DFT results

crystal  space group  functional  result
Ba2SrS3  Immm, No. 71  DFT (r2SCAN)  r2SCAN gap without SOC 2.62 eV
Ti4CuZn  P4/mmm  DFT (r2SCAN)  real dielectric function ε1(633 nm) 2.8; ε2 at 633 nm 28